| crystal | symmetry | theory | number of electrons in occupied 5p states per In atom | EF-referenced center of mass of the occupied In 5p partial DOS [eV] |
|---|---|---|---|---|
| orthorhombic PdAu₁₄In | Amm2, no. 38 | DFT (r2SCAN) | 2.3 | -4.43 |